rhombohedral Fe2Mn3Ni2Ru [R3m]; PET-OMat-S (machine-learned potential); volume 11.5 Å³ per atom
ZrSnPtTe6 [Cm]; r²SCAN; volume 31.7 Å³ per atom
tetragonal Au5Zn3 [P4/mmm], pressure: 10 GPa; optPBE-vdW; volume 15.8 Å³ per atom
trigonal Ag3CeSb2 [P-3m1]; SevenNet-0 (machine-learned potential); volume 23.4 Å³ per atom